Simulation summary

When Zn$_{4}$Mg$_{4}$S$_{5}$Se$_{3}$ (space group R3m) (-3% biaxial strain in the (0001) plane) is calculated with GGA-PBEsol, the hole effective mass (harmonic mean over directions) is 0.539 m₀, the E$_{strain}$ is 15.14 meV per atom and the mean biaxial stress (tension positive) is -3.712 GPa.
When BaSr$_{2}$Ti$_{3}$O$_{9}$ (barium strontium titanium oxide) (space group P-3m1) is calculated with AM05, the hole effective mass (harmonic mean over directions) is 1.109 m₀.